Computed values

Calculations on Co2CuAg3Al4 (Amm2) with EAM (force field) (remark: doubtful: the cell and its end members may not have kept one structure) yield a ΔH_mix relative to CoCu2Al2 (I4/mmm) and CoAg2Al2 (I4/mmm) of 7.518 meV atom⁻¹.